Relaxed structures from a DFT study of an O vacancy near the interface of HfO2 on GaN(0001)

They can include metastable forms and reference structures, such as a clean host or a free molecule. Learned potentials proposed many of the starting structures, and made any amorphous part.

A periodic cell (Ga150H8Hf72N150O145, charge +2), relaxed in HSE06:
525
Lattice="11.037 11.47 0 -11.92 11.47 0 0.3635 -0.1144 23.3649" pbc="T T T"
N -1.637 19.314 0.042
N -2.545 2.601 0.053
N 2.561 3.975 0.143
N -0.53 4.72 0.139
N -6.626 6.421 0.078
N 4.88 6.39 0.144
N 1.835 7.031 0.141
N -1.226 7.883 0.101
N -7.326 9.351 0.136
N -10.495 10.26 0.127
N 1.001 10.268 0.116
N -5.192 11.899 0.135
N 6.29 11.892 0.097
N -3.003 14.058 0.1
N -6.165 14.854 0.117
N 5.35 14.881 0.061
N 2.141 15.508 0.138
N 0.579 1.613 0.18
N -4.474 8.637 0.178
N 7.015 8.632 0.184
N 4.168 9.346 0.227
N 0.145 13.075 0.155
N -0.949 16.178 0.213
N -3.481 5.651 0.259
N -2.145 10.939 0.337
N 9.34 10.931 0.297
N -8.267 12.459 0.347
N 3.217 12.478 0.298
N -3.908 17.097 0.268
N 1.419 18.565 0.274
Ga 0.566 8.438 0.707
Ga -2.658 9.088 0.727
Ga 3.949 16.066 0.723
Ga 0.082 19.925 0.744
Ga -3.067 20.532 0.674
Ga -0.766 2.914 0.811
Ga -3.918 3.798 0.773
Ga 4.354 4.574 0.759
Ga 1.246 5.269 0.797
Ga -1.655 6.112 0.823
Ga -5.65 10.081 0.816
Ga 5.857 10.077 0.848
Ga -8.685 10.608 0.758
Ga 2.801 10.612 0.752
Ga -3.438 12.304 0.839
Ga 8.054 12.318 0.8
Ga 4.953 13.117 0.843
Ga -1.2 14.375 0.842
Ga -4.403 15.265 0.814
Ga 0.805 16.762 0.848
Ga -2.086 17.588 0.833
Ga -4.851 6.866 0.929
Ga 3.531 7.604 0.917
Ga -6.545 13.099 0.888
Ga -9.679 13.679 0.925
Ga 1.817 13.706 0.885
Ga -7.88 7.667 0.951
Ga -11.818 11.417 0.986
Ga -0.327 11.388 0.981
Ga -5.278 18.329 0.954
N -3.898 3.818 2.743
N 4.437 4.58 2.744
N 0.515 8.397 2.705
N -2.598 9.139 2.718
N -8.746 10.672 2.75
N 2.739 10.68 2.742
N 4.011 16.058 2.714
N 0.061 19.876 2.729
N -3.032 20.609 2.694
N -0.806 3.006 2.783
N 1.349 5.319 2.763
N -1.702 6.105 2.772
N -4.814 6.859 2.828
N 3.573 7.624 2.832
N -5.659 9.975 2.774
N 5.832 9.978 2.793
N -3.452 12.233 2.783
N 8.031 12.237 2.755
N -6.55 13.014 2.815
N 4.937 13.019 2.774
N 1.831 13.735 2.813
N -1.249 14.465 2.799
N -4.353 15.288 2.772
N 0.913 16.798 2.792
N -2.152 17.579 2.787
N -7.885 7.639 2.854
N -0.371 11.422 2.873
N -9.654 13.729 2.851
N -5.258 18.33 2.851
N -0.819 22.896 2.879
Ga -2.575 2.54 3.415
Ga 2.687 4.064 3.419
Ga -0.398 4.802 3.415
Ga -3.456 5.589 3.421
Ga 4.886 6.339 3.443
Ga 1.791 7.103 3.408
Ga -1.253 7.896 3.377
Ga -4.35 8.669 3.401
Ga 7.14 8.67 3.405
Ga -7.416 9.438 3.424
Ga 4.06 9.424 3.399
Ga 0.99 10.144 3.412
Ga -10.499 10.154 3.427
Ga -2.163 10.911 3.414
Ga 9.309 10.91 3.407
Ga -5.217 11.742 3.43
Ga 6.27 11.75 3.421
Ga -8.314 12.453 3.423
Ga 3.175 12.456 3.398
Ga -3.027 14.009 3.427
Ga -6.134 14.807 3.415
Ga 5.363 14.808 3.382
Ga 2.262 15.537 3.397
Ga -0.846 16.274 3.413
Ga -3.907 17.063 3.441
Ga 4.458 17.809 3.438
Ga 1.355 18.59 3.404
Ga -1.705 19.372 3.389
Ga 0.497 1.756 3.473
Ga 0.068 13.219 3.459
N -1.261 7.881 5.344
N 3.169 12.459 5.348
N 5.372 14.776 5.335
N 0.496 1.762 5.412
N 2.705 4.06 5.376
N -0.386 4.812 5.379
N -3.461 5.588 5.37
N 4.91 6.349 5.386
N 1.815 7.103 5.367
N -4.345 8.647 5.355
N 7.133 8.647 5.364
N -7.426 9.412 5.37
N 4.05 9.402 5.354
N 0.96 10.155 5.364
N -2.151 10.923 5.362
N 9.324 10.926 5.363
N -5.221 11.71 5.373
N 6.263 11.713 5.365
N -8.316 12.461 5.371
N 0.058 13.227 5.393
N -3.031 14.003 5.38
N 8.459 13.998 5.377
N -6.121 14.781 5.367
N 2.27 15.531 5.353
N -0.836 16.287 5.373
N -3.918 17.063 5.388
N 4.48 17.821 5.375
N 1.374 18.586 5.363
N -1.709 19.36 5.354
N 0.515 21.635 5.377
Ga 2.275 2.266 5.999
Ga -0.822 3.04 6.046
Ga 4.468 4.571 6.013
Ga 1.377 5.323 6.021
Ga -1.695 6.101 6.008
Ga -4.785 6.867 5.999
Ga 6.672 6.873 6.018
Ga 3.583 7.625 6.001
Ga 0.496 8.376 6.004
Ga -2.582 9.144 6.012
Ga 8.887 9.153 6.022
Ga -5.659 9.92 5.997
Ga 5.81 9.921 5.992
Ga -8.756 10.678 5.999
Ga 2.727 10.669 5.983
Ga -0.379 11.426 5.981
Ga 11.092 11.436 5.997
Ga -3.455 12.208 6.003
Ga 8.024 12.21 6.017
Ga -6.549 12.986 5.987
Ga 4.937 12.986 5.969
Ga 1.837 13.733 5.964
Ga -1.266 14.507 6.016
Ga -4.357 15.278 6.012
Ga 7.135 15.274 5.999
Ga 4.044 16.034 5.974
Ga 0.934 16.799 5.985
Ga -2.15 17.579 6
Ga 3.147 19.097 5.984
Ga 0.05 19.857 6.006
N 2.281 2.253 7.947
N -5.657 9.909 7.944
N 5.802 9.913 7.941
N -8.755 10.67 7.94
N 2.72 10.663 7.93
N -0.384 11.434 7.931
N 11.095 11.444 7.95
N -6.534 12.975 7.933
N 4.946 12.973 7.916
N 1.833 13.725 7.907
N 4.057 16.028 7.911
N 3.15 19.086 7.943
N -0.816 3.036 8.022
N 4.477 4.564 7.96
N 1.386 5.314 7.987
N -1.697 6.094 7.971
N -4.782 6.862 7.956
N 6.661 6.875 7.984
N 3.583 7.619 7.961
N 0.488 8.37 7.956
N -2.582 9.147 7.969
N 8.886 9.158 7.979
N -3.446 12.198 7.953
N 8.029 12.197 7.976
N -1.265 14.504 7.981
N -4.352 15.274 7.969
N 7.141 15.266 7.955
N 0.935 16.792 7.954
N -2.162 17.576 7.958
N 0.042 19.853 7.963
Ga 0.943 10.162 8.541
Ga 3.177 12.456 8.508
Ga 0.075 13.205 8.549
Ga 2.297 15.505 8.498
Ga 0.528 1.738 8.6
Ga 2.724 4.028 8.584
Ga -0.381 4.838 8.644
Ga -3.46 5.582 8.594
Ga 4.892 6.343 8.621
Ga 1.821 7.111 8.597
Ga -1.275 7.874 8.635
Ga -4.34 8.645 8.619
Ga 7.119 8.666 8.631
Ga -7.422 9.404 8.56
Ga 4.048 9.398 8.589
Ga -2.13 10.922 8.617
Ga 9.356 10.926 8.641
Ga -5.215 11.693 8.563
Ga 6.251 11.683 8.575
Ga -8.296 12.456 8.552
Ga -3.042 13.978 8.576
Ga 8.44 13.979 8.609
Ga -6.127 14.757 8.581
Ga 5.37 14.751 8.555
Ga -0.85 16.307 8.58
Ga -3.929 17.072 8.591
Ga 4.485 17.808 8.552
Ga 1.38 18.587 8.558
Ga -1.731 19.351 8.625
Ga 0.506 21.651 8.555
N 3.189 12.459 10.436
N 2.329 15.483 10.433
N 2.748 3.981 10.53
N -3.469 5.57 10.549
N -7.412 9.398 10.509
N 4.037 9.404 10.549
N 0.938 10.166 10.476
N -5.188 11.687 10.505
N 6.256 11.673 10.521
N -8.255 12.434 10.484
N 0.089 13.205 10.521
N 5.366 14.747 10.503
N -6.123 14.751 10.53
N 4.477 17.796 10.506
N 1.366 18.572 10.541
N 0.515 21.658 10.49
N 0.556 1.734 10.573
N -0.375 4.839 10.646
N 4.859 6.331 10.598
N 1.803 7.106 10.558
N -1.281 7.875 10.593
N -4.351 8.644 10.579
N 7.108 8.686 10.587
N -2.113 10.931 10.58
N 9.385 10.929 10.611
N -3.049 13.971 10.555
N 8.426 13.965 10.599
N -0.861 16.309 10.57
N -3.956 17.075 10.551
N -1.736 19.346 10.584
Ga 1.884 13.711 11.025
Ga -1.255 14.489 11.026
Ga 0.975 16.72 10.977
Ga -0.802 3.014 11.068
Ga 1.461 5.271 11.149
Ga -4.788 6.849 11.132
Ga 6.641 6.912 11.138
Ga 0.482 8.417 11.121
Ga -8.748 10.665 11.086
Ga 2.701 10.695 11.052
Ga -6.5 12.955 11.146
Ga 4.943 12.958 11.113
Ga -9.559 13.669 11.149
Ga -4.375 15.277 11.077
Ga 7.092 15.275 11.146
Ga 4.066 16.018 11.122
Ga 3.166 19.09 11.078
Ga 0.03 19.906 11.071
Ga 4.464 4.519 11.235
Ga 3.549 7.647 11.199
Ga -5.668 9.952 11.174
Ga -0.346 11.406 11.2
Ga 8 12.133 11.161
Ga -3.458 12.159 11.172
Ga -1.746 6.118 11.304
Ga -2.587 9.15 11.321
Ga 8.877 9.153 11.333
Ga 5.769 9.948 11.27
Ga 11.153 11.421 11.268
Ga -2.215 17.591 11.271
O 2.5 10.969 12.847
O 1.388 16.591 12.778
O -0.888 2.722 12.913
O 2.033 5.32 12.907
H 8.849 9.221 12.892
H -2.613 9.268 12.873
O -8.774 10.759 12.918
O 4.895 12.823 12.919
O 1.911 13.789 12.928
O -1.321 14.241 12.886
O 3.124 19.147 12.946
O 0.228 20.037 12.931
O -5.031 6.767 12.99
O 6.375 6.965 12.996
O 0.662 8.551 13.003
O -6.404 12.773 12.963
O -9.409 13.438 13.031
O 7.01 15.239 13.047
O -4.345 15.262 12.997
O 4.201 15.92 13.04
O -2.089 6.261 13.098
O 3.383 7.891 13.086
O -5.698 10.038 13.054
O 5.644 10 13.141
O -0.124 11.418 13.078
O -11.479 11.464 13.136
O 7.867 12.073 13.081
O -3.528 12.184 13.112
O -7.22 15.734 13.095
O -2.588 17.659 13.072
Hf 1.216 18.443 13.668
Hf 1.568 6.95 13.899
Hf 8.356 13.946 13.876
Hf -3.053 14.042 13.922
Hf 0.65 1.895 14.007
Hf -6.15 8.2 13.982
Hf -7.916 12.263 14.036
Hf 0.123 13.225 13.957
Hf -5.533 16.676 14.033
Hf 3.561 12.158 14.122
Hf 2.531 15.443 14.076
Hf 5.069 8.142 14.228
Hf -10.203 10.083 14.345
Hf 1.262 10.087 14.322
Hf 5.792 16.602 14.273
Hf -4.499 11.118 14.593
Hf 6.949 11.091 14.63
O -0.36 17.603 14.701
Hf 3.601 4.333 14.839
O 0.013 5.948 14.781
O 4.786 6.201 14.752
O 1.557 3.487 14.931
O -4.437 9.031 14.882
Hf -1.985 6.067 15.01
O 6.753 9.024 15.049
Hf -2.396 17.632 14.991
O -2.269 4.004 15.063
O -6.507 6.465 15.083
O 3.158 10.343 15.123
O 1.432 12.177 15.146
O 0.793 14.802 15.11
O 2.131 17.145 15.142
O 1.49 19.717 15.162
O -1.11 1.69 15.321
O -1.481 13.106 15.309
O 3.421 13.904 15.251
O -2.529 15.539 15.274
O -8.59 10.804 15.364
O 2.453 5.94 15.486
O 1.465 8.252 15.548
O -6.233 11.818 15.521
O 7.266 13.173 15.478
O -8.06 13.744 15.544
O 5.149 11.832 15.569
O -10.623 12.274 15.555
O -4.107 13.277 15.553
O -4.4 17.438 15.57
O -3.927 6.037 15.659
O -6.991 8.761 15.71
O -0.184 10.073 15.741
O -6.28 15.505 15.669
O -0.481 21.259 15.849
O 8.592 10.728 15.865
O -2.922 10.766 15.96
O 5.378 15.567 16.041
O -2.407 19.463 16.047
O 4.282 8.379 16.237
Hf 0.773 4.812 16.31
O -1.793 7.83 16.308
Hf 0.362 16.48 16.318
Hf 2.939 18.644 16.403
Hf -3.627 8.875 16.674
Hf 7.853 8.975 16.697
Hf 10.637 11.516 16.658
Hf -1.122 11.574 16.679
Hf -6.078 13.633 16.729
Hf 2.126 13.475 16.831
Hf 5.758 13.675 16.806
Hf -1.921 2.96 16.867
Hf -7.29 10.376 16.915
Hf 4.235 10.362 16.87
Hf -2.771 14.289 16.93
O -1.374 17.524 16.949
O -1.283 5.01 16.956
O 2.616 4.17 17.104
Hf 2.935 7.144 17.088
Hf -9.543 13.505 17.128
Hf -0.617 19.568 17.129
Hf 0.005 8.525 17.156
O -5.24 10.067 17.239
O 6.246 10.214 17.225
O 1.998 15.52 17.171
O 0.232 3.093 17.291
O 4.547 5.825 17.345
O 1.021 18.175 17.265
Hf -5.379 16.942 17.384
Hf -4.769 5.439 17.523
O 7.25 14.858 17.547
O -4.542 14.962 17.472
O 0.728 6.483 17.567
O 0.376 12.853 17.558
O -0.951 15.26 17.588
O -8.571 8.809 17.735
O 3.042 11.835 17.717
O 6.857 7.477 17.839
O -8.321 11.987 17.786
O 3.932 17.508 17.763
O -4.569 7.486 17.893
O 1.006 0.786 18.023
O 2.025 8.853 17.972
O 9.511 12.74 18.016
O -2.145 12.747 18.065
O -0.705 10.197 18.185
O 3.82 14.069 18.169
O -7.51 14.208 18.181
O -1.283 21.356 18.156
O -5.648 12.447 18.355
O 5.71 12.409 18.438
O 8.169 9.501 18.718
O -3.173 9.589 18.665
O -3.591 17.234 18.711
Hf 3.749 4.596 18.817
Hf -1.078 5.712 18.846
O -3.064 5.801 18.771
Hf 3.253 15.888 18.753
O 4.405 9.954 18.929
Hf -1.722 16.89 18.89
O -6.976 10.289 19.041
O 2.998 6.606 19.147
O -1.066 7.713 19.124
O -0.971 18.818 19.079
Hf 0.065 2.14 19.244
Hf 6.428 10.56 19.238
Hf -4.941 10.664 19.196
Hf -0.418 13.857 19.207
O 5.381 16.035 19.172
O 2.014 3.032 19.332
O -6.14 16.287 19.258
O -1.238 3.766 19.488
O 1.365 14.913 19.455
Hf -3.502 7.631 19.7
Hf -8.412 8.993 19.69
Hf -7.48 12.424 19.682
Hf 3.909 12.395 19.681
O -2.034 15.023 19.716
Hf -4.185 19 19.733
Hf 2.844 8.962 19.8
Hf 9.743 10.318 19.901
Hf -1.734 10.533 19.925
O -0.405 12.108 20.245
O -0.136 0.467 20.444
O -4.964 8.946 20.405
O -9.061 10.67 20.424
O 7.962 11.557 20.448
O 6.427 8.891 20.491
O 2.484 10.768 20.515
O -3.429 11.69 20.476
O 1.219 19.362 20.743
O -7.289 7.741 20.813
O 5.347 11.462 20.833
O -6.361 13.909 20.762
O 5.104 13.878 20.782
O -2.697 19.928 20.755
O 1.349 7.925 20.863
O -6.017 11.522 20.86
O 3.345 16.241 20.859
O 3.818 4.639 20.974
O 1.222 5.133 21.012
O -1.452 5.947 21.025
O -2.396 8.805 21.008
O -1.922 17.277 21.008
O -4.584 6.441 21.106
O 3.993 7.926 21.128
O 2.379 13.128 21.078
Hf 5.74 15.771 21.098
O -0.26 9.937 21.235
O -9.038 12.938 21.203
O 7.546 14.877 21.195
Hf -5.861 15.824 21.178
O -5.114 17.885 21.191
Hf -0.835 19.088 21.183
O -0.643 21.147 21.159
O 0.133 2.773 21.295
Hf -0.631 7.876 21.33
O -0.344 14.367 21.329
O -4.05 14.922 21.331
O 0.807 16.909 21.28
Hf 2.615 6.41 21.412
Hf 2.082 3.32 21.488
Hf 6.736 12.763 21.52
Hf 1.546 14.981 21.519
Hf -1.43 3.958 21.616
Hf -10.475 11.323 21.62
Hf 1.014 11.519 21.634
Hf -4.731 12.841 21.581
Hf 2.362 17.974 21.689
Hf -2.025 15.369 21.752
Hf -5.622 8.012 22.012
Hf 5.731 8.006 22.136
H -3.21 5.753 22.628
H -3.676 17.223 22.647
H -1.712 10.838 22.691
H 9.783 10.892 22.653
H -7.944 12.463 22.699
H 3.577 12.475 22.65
